CTa₂ in P3̄m1, diffusion of interstitial Zn by RPBE on r2SCAN geometries (remark: not checked against measurements) => Em in the (001) plane 3.50 eV, upper bound on the migration barrier for three-dimensional diffusion 4.23 eV, transition-state solution energy of Zn, highest saddle, vs. elemental bulk Zn 8.25 eV
diffusion of the pair of substitutional Ge and a vacancy on Si sites along the Σ5 (001) twist grain boundary in diamond-cubic Si, with charge 0 by DD-PBE0 (remark: not checked against measurements) => Em along [310] 2.11 eV, lowest activation energy for migration along the boundary minus that in the bulk 1.54 eV, migration barrier in the easiest direction minus the bulk's, plus the segregation energy -0.77 eV
TaB2 in P6/mmm, Ru migration by the interstitial mechanism by optB86b-vdW on r2SCAN geometries (remark: not checked against measurements) => Em in the (001) plane 3.79 eV, upper bound on the migration barrier for three-dimensional diffusion 3.99 eV, transition-state solution energy of Ru, highest saddle, vs. elemental bulk Ru 10.00 eV, ΔE (true interstitial − most stable form, on a host atom's site) 3.61 eV, Em for the direct interstitial mechanism, solute never residing on a host site 0.19 eV
IrSi in Pnma, Ir vacancy migration, self-diffusion, lattice parameters ordered b < a < c by optB86b-vdW on r2SCAN geometries (remark: not checked against measurements; an upper bound; activation energies built on it missed their lab check) => 3D migration barrier 2.65 eV
diffusion of the interstitial C in bulk Al3Sc by RPBE+D4 (remark: the same calculation in r2SCAN missed its lab check) => migration energy 1.86 eV
Nb in Im3̄m, Li diffusion via vacancies, substitutional on the Nb site, paired with V_Nb by DFT-r2SCAN (remark: not checked against measurements) => 3D migration barrier 0.61 eV, highest saddle-point energy for solute jumps, relative to the most stable solute–vacancy pair 0.30 eV, solute–vacancy binding enthalpy at 0 K (positive when the pair is bound) 0.21 eV
ZrN in Fm-3m, Os migration by the interstitial mechanism by DFT-r2SCAN (remark: not checked against measurements) => 3D migration barrier 0.39 eV, transition-state solution energy of Os, highest saddle, vs. elemental bulk Os 10.23 eV, ΔE (true interstitial − most stable form, on a host atom's site) 0.07 eV, Em for the direct interstitial mechanism, solute never residing on a host site 0.33 eV
diffusion of the interstitial F along the (101) twin boundary in C54 TiSi₂, in the a<b<c setting by DFT-r2SCAN (remark: not checked against measurements) => Em along [010] 1.03 eV, Em along [1̄01] 0.87 eV
C₂SiTi₃ in P6₃/mmc, Cr diffusion via vacancies, substitutional on the Si site, paired with V_Si by optB86b-vdW on r2SCAN geometries (remark: not checked against measurements; activation energies built on it missed their lab check) => Em in the (001) plane 0.77 eV, highest saddle-point energy for solute jumps, relative to the most stable solute–vacancy pair 0.64 eV
W in Im3̄m, Hf diffusion via vacancies, substitutional on the W site, paired with V_W by DFT-r2SCAN (remark: not checked against measurements) => 3D migration barrier 1.91 eV, highest saddle-point energy for solute jumps, relative to the most stable solute–vacancy pair 1.17 eV, solute–vacancy binding enthalpy at 0 K (positive when the pair is bound) 0.11 eV
Ti2AlC in P63/mmc, Sb migration by the vacancy mechanism, on Al's site, paired with a vacancy of Al by PBEsol on r2SCAN geometries (remark: not checked against measurements; activation energies built on it missed their lab check) => Em in the (001) plane 0.90 eV, highest saddle-point energy for solute jumps, relative to the most stable solute–vacancy pair 0.82 eV
NV in P6̄m2, Pt diffusion via vacancies, substitutional on the N site, paired with V_N by RPBE on r2SCAN geometries (remark: not checked against measurements; an upper bound; activation energies built on it missed their lab check) => 3D migration barrier 3.46 eV, highest saddle-point energy for solute jumps, relative to the most stable solute–vacancy pair 1.32 eV
theta-Al₂O₃, diffusion of interstitial Cl, path: the lowest for long-range travel along one line, charge +1 by DFT-HSE06 (remark: not checked against measurements) => migration barrier 0.20 eV
B₂Ti in P6/mmm, Re diffusion via vacancies, substitutional on the Ti site, paired with V_Ti by DFT-r2SCAN (remark: not checked against measurements; activation energies built on it missed their lab check) => Em in the (001) plane 7.00 eV, upper bound on the migration barrier for three-dimensional diffusion 9.09 eV, highest saddle-point energy for solute jumps, relative to the most stable solute–vacancy pair 7.00 eV
AlIr in Pm3̄m, Ru diffusion via vacancies, substitutional on the Ir site, paired with V_Ir by optB86b-vdW on r2SCAN geometries (remark: not checked against measurements; an upper bound; activation energies built on it missed their lab check) => 3D migration barrier 4.92 eV, highest saddle-point energy for solute jumps, relative to the most stable solute–vacancy pair 4.92 eV
AlCTa₂ in P6₃/mmc, Ti diffusion via vacancies, starting from an Ti_Al–V_Al pair, whose minimum-energy arrangement puts Ti on the Ta sublattice by PBEsol on r2SCAN geometries (remark: not checked against measurements; activation energies built on it missed their lab check) => Em in the (001) plane 1.29 eV, highest saddle-point energy for solute jumps, relative to the most stable solute–vacancy pair 1.29 eV
CMo in P6̄m2, diffusion of interstitial Mg by optB86b-vdW on r2SCAN geometries (remark: not checked against measurements) => Em in the (001) plane 1.48 eV, upper bound on the migration barrier for three-dimensional diffusion 3.68 eV, transition-state solution energy of Mg, highest saddle, vs. elemental bulk Mg 9.35 eV
CMo₂ in Pbcn, diffusion of interstitial Fe, a < c < b by RPBE on r2SCAN geometries (remark: not checked against measurements) => Em in the (010) plane 0.76 eV, 3D migration barrier 1.01 eV, transition-state solution energy of Fe, highest saddle, vs. elemental bulk Fe 4.50 eV
AlRh in Pm3̄m, Pd diffusion via vacancies, substitutional on the Rh site, paired with V_Rh by optB86b-vdW on r2SCAN geometries (remark: not checked against measurements; an upper bound; activation energies built on it missed their lab check) => 3D migration barrier 3.32 eV, highest saddle-point energy for solute jumps, relative to the most stable solute–vacancy pair 2.62 eV
Hf in P6₃/mmc, Pt diffusion via vacancies, substitutional on the Hf site, paired with V_Hf by optB86b-vdW on r2SCAN geometries (remark: not checked against measurements) => Em in the (001) plane 0.81 eV, upper bound on the migration barrier for three-dimensional diffusion 0.85 eV, highest saddle-point energy for solute jumps, relative to the most stable solute–vacancy pair 0.81 eV, solute–vacancy binding enthalpy at 0 K (positive when the pair is bound) 0.09 eV
diffusion of the interstitial Cu along the Σ17 (410)[001] symmetric tilt grain boundary in rock-salt TiN by DFT-PBEsol (remark: not checked against measurements; a path might leave an antisite behind; not relaxed in its magnetic state) => Em along [14̄0] 5.47 eV, lowest activation energy for migration along the boundary minus that in the bulk -0.66 eV, migration barrier in the easiest direction minus the bulk's, plus the segregation energy -7.90 eV
Ni₂Si in Pnma, Ga diffusion via vacancies, Ni-site species + V_Ni pair, cell setting with b < a < c by PBEsol on r2SCAN geometries (remark: not checked against measurements; activation energies built on it missed their lab check) => Em along [010] 1.33 eV, upper bound on the migration barrier for three-dimensional diffusion 1.50 eV, highest saddle-point energy for solute jumps, relative to the most stable solute–vacancy pair 1.20 eV
diffusion of the Ta vacancy along the Σ7 (21-30) twin boundary in WC-type TaN by DFT-r2SCAN (remark: not checked against measurements) => Em along [0001] 1.60 eV, Em along [45̄10] 4.14 eV, lowest activation energy for migration along the boundary minus that in the bulk -0.45 eV, migration barrier in the easiest direction minus the bulk's, plus the segregation energy -0.48 eV
diffusion of the pair of substitutional Pt and a vacancy on Ni sites along the Σ5 (310)[001] symmetric tilt grain boundary in CsCl-type NiAl by DFT-PBEsol (remark: not checked against measurements; a path might leave an antisite behind; a lower path may exist) => Em along [13̄0] 2.89 eV, lowest activation energy for migration along the boundary minus that in the bulk -1.20 eV, migration barrier in the easiest direction minus the bulk's, plus the segregation energy -1.73 eV
CW in P6̄m2, In diffusion via vacancies, substitutional on the C site, paired with V_C by DFT-r2SCAN (remark: not checked against measurements; an upper bound; activation energies built on it missed their lab check) => Em in the (001) plane 3.40 eV, upper bound on the migration barrier for three-dimensional diffusion 5.12 eV, highest saddle-point energy for solute jumps, relative to the most stable solute–vacancy pair 2.31 eV
diffusion of the pair of substitutional Cl and a vacancy on Si sites along the (112)[1-10] symmetric tilt grain boundary in C11b WSi2 by DFT-r2SCAN (remark: not checked against measurements) => Em along [11̄0] 1.99 eV, Em along [111̄] 3.17 eV, lowest activation energy for migration along the boundary minus that in the bulk 0.42 eV, migration barrier in the easiest direction minus the bulk's, plus the segregation energy -2.00 eV
V2N in P-31m, Mo migration by the vacancy mechanism, on V's site, paired with a vacancy of V by optB86b-vdW on r2SCAN geometries (remark: not checked against measurements; a lower path may be missing; activation energies built on it missed their lab check) => Em in the (001) plane 2.61 eV, upper bound on the migration barrier for three-dimensional diffusion 3.05 eV, highest saddle-point energy for solute jumps, relative to the most stable solute–vacancy pair 2.43 eV